Simulation summary

RbInAs2O7 (P-1) was studied in r2SCAN, where its average Rb Bader charge equals 0.90 e, its average In Bader charge equals 2.10 e, its average As Bader charge equals 2.83 e and its average O Bader charge equals -1.24 e.
ordered Rb₁.₅Na₀.₅S (Ibam) was studied in r²SCAN+rVV10, where its shortest Na–S distance equals 2.84 angstrom and its shortest Rb–S distance equals 3.22 angstrom.
AuFe₄Nb (F-43m) was studied in r2SCAN, where its real dielectric function ε_1(633 nm) equals -0.05 and its imaginary part of the relative permittivity at 633 nm equals 24.
Within r²SCAN+rVV10, IrTi₂Se₆ (C2/m) is found to have an electronic density of states at the Fermi level N(E_F) of 0.23 per eV per atom.
Within r²SCAN+U, NaCeCu2Cl8 (P-1) is found to have an effective mass of holes at 5° to the a-axis of 4.3 mₑ, an effective mass of holes at 14° to the b-axis of 15 mₑ and a m* of holes at 11° from the normal to (001) of 36 mₑ.
Within r²SCAN+U+rVV10, CdCuTl₂Cl₆ (I4/m) is found to have an E above hull of 30 meV/atom, a crystallographic density D_x of 5.33 g/cm3 and a DFT+SOC formation energy of -1.054 eV per atom.
ZnIrCa₂ (Amm2) was studied in r2SCAN, where its atomic volume equals 23.8 A^3/atom.
Within r2SCAN, GaAgSrGe₂ (I-4m2) is found to have a plasma energy of 3.15 eV, a root mean square (RMS) electron velocity on the Fermi surface of 6.69 ×10⁵ m/s, a bulk resistivity × electron mean free path of 35.8 ×10⁻¹⁶ Ω m², a minimum plasma energy ħω_p of 3.15 eV, a plasma frequency along the direction where it is highest of 3.16 eV and a resistivity–mean free path product along the best axis of 34.9 ×10⁻¹⁶ Ω m².
Within r²SCAN+U+rVV10, CoNaCsBr₄ (P2₁/m) is found to have a mean local plus induced spin moment per Co atom of 3 Bohr magnetons.
Within r2SCAN, C₂₄H₂₂Cl₆N₆O₄Zn (C2) is found to have a r2SCAN band gap without spin-orbit coupling of 4.37 eV.
Within r2SCAN, Y2RuRh (P4/mmm) is found to have an Y 4d PDOS per atom integrated over occupied states of 2.0, an occupied Y 4d band centre relative to E_F of -2.06 eV, a Ru 4d PDOS per atom integrated over occupied states of 7.5, an occupied Ru 4d band centre relative to E_F of -1.47 eV, a Rh 4d PDOS per atom integrated over occupied states of 8.4 and an occupied Rh 4d band centre relative to E_F of -2.26 eV.
Within r2SCAN, In₆NiY (P4/mmm) is found to have an Y 4d PDOS per atom integrated over occupied states of 1.9, an occupied Y 4d band centre relative to E_F of -2.07 eV, a Ni 3d PDOS per atom integrated over occupied states of 8.9, an occupied Ni 3d band centre relative to E_F of -2.12 eV, an In 5s PDOS per atom integrated over occupied states of 1.1 and an occupied In 5s band centre relative to E_F of -6.15 eV.
Within r²SCAN+rVV10, C₆H₁₂Cl₆N₈O₂P₆ (P-1) is found to have a bulk modulus B_0 of 13 GPa.
Within r²SCAN+rVV10 shifted to the HSE06 gap, AlC₃NH₈Cl₂ (P-1) is found to have a principal refractive index at 589 nm (axis inclined 46° to c) of 1.59, a principal refractive index at 589 nm (27° from b) of 1.62 and an index of refraction at 589 nm along a principal axis tilted 23° from a of 1.65.
Zn₂₃Gd₆ (Fm-3m) was studied in r2SCAN, where its 5d-projected local density of states at the Fermi level per eV per gadolinium atom equals 0.91, its 4f-projected local density of states at the Fermi level per eV per gadolinium atom equals 0.041 and its 3d-projected local density of states at the Fermi level per eV per zinc atom equals 0.009.
Within r2SCAN, CaO₂H₂-II is found to have an electron effective mass m* of 0.50 mₑ.
Within r²SCAN+rVV10, ReAg₂TlBr₈ (P2/m) is found to have an absolute value of the spin moment μ_S at the Re site (SOC included) of 1.65 Bohr magnetons.
Within r2SCAN, CuPt₂Co (P4/mmm) is found to have a magnetic moment of 0.67 μB per atom.
Within r²SCAN+U+rVV10 shifted to the HSE06 gap, VSn₂KCl₈ (P-1) is found to have a calculated energy difference ΔE (absorption onset minus band gap) of 0.53 eV, an energy at which direct absorption first reaches 10 per micrometre of 4.21 eV, a coefficient of direct absorption for 589 nm light of 0.00 per μm and an ideal PCE at 0.5 μm absorber thickness (direct transitions only) of 5.2 %.
Rh3Ir7 (C2/m) was studied in r2SCAN, where its C44 equals 254 GPa, its C55 equals 181 GPa, its C66 equals 252 GPa, its C15 equals 28.7 GPa, its C25 equals 0.8 GPa and its C35 equals -31.5 GPa.
Na₂TmWO₈P (Ibca) was studied in r2SCAN, where its shortest P–O distance equals 1.53 angstrom, its shortest W–O distance equals 1.77 angstrom, its shortest Tm–O distance equals 2.22 angstrom and its shortest Na–O distance equals 2.27 angstrom.
Within r²SCAN+rVV10, C₁₁H₁₁NO₅ (P-1) is found to have an E above hull of 356 meV/atom, a cohesive energy of 4.87 eV per atom and a crystallographic density D_x of 1.58 g/cm3.
Within r²SCAN+U, SrFeF4 (C2/c) is found to have a C46 of -2.0 GPa.
FeGeSbO6 (P-31c) was studied in r²SCAN+U, where its shortest Ge–O distance equals 1.90 angstrom, its shortest Sb–O distance equals 1.98 angstrom and its shortest Fe–O distance equals 2.07 angstrom.
Ni2CoTe2 (Ibam) was studied in r2SCAN, where its density of states at the Fermi energy including spin-orbit interaction equals 0.46 per eV per atom.
Cu₂Zr₉P₄ (P4/mbm) was studied in r2SCAN, where its imaginary part of the interband dielectric function at 0.5 eV equals 74, its imaginary part of the interband dielectric function at 0.75 eV equals 42, its imaginary part of the interband dielectric function at 1 eV equals 28, its imaginary part of the interband dielectric function at 1.25 eV equals 23, its imaginary part of the interband dielectric function at 1.5 eV equals 20 and its imaginary part of the interband dielectric function at 2 eV equals 19.
Within r2SCAN, YKHP₃O₁₀ (P-1) is found to have a bulk modulus B_0 of 45 GPa.
Within r2SCAN, Li2HfZrPt2Ga2 (P-4m2) is found to have an ab-plane effective electron mass of 1.7 mₑ and an electron effective mass along the c axis of 1.6 mₑ.
Cs2Cu2US4 (C2/m) was studied in r²SCAN+rVV10, where its Cu quadrupolar coupling magnitude equals 7.46 MHz and its highest NQR transition frequency for Cu equals 3.76 MHz.
TiV15O24 (P1) was studied in r²SCAN+U, where its onset of opposite-spin states below the top of the valence band equals 0.55 eV and its energy of the other spin channel's band edge above the conduction band minimum equals 0.28 eV.
LaPdPtZn2 (Imm2) was studied in r2SCAN, where its width of the photon-energy range with hyperbolic dispersion equals 0.00 eV and its average interband ε₂ between 800 and 2500 nm equals 50.
Within r2SCAN, PdLaAs (P-6m2) is found to have an electric field gradient (EFG) V_zz at lanthanum nuclei of -2.62 ×10²¹ V/m², a η_Q(La) of 0.00, a La quadrupolar coupling magnitude of 13.0 MHz, a highest NQR transition frequency for La of 2.79 MHz, an electric field gradient (EFG) V_zz at arsenic nuclei of -9.60 ×10²¹ V/m² and a η_Q(As) of 0.00.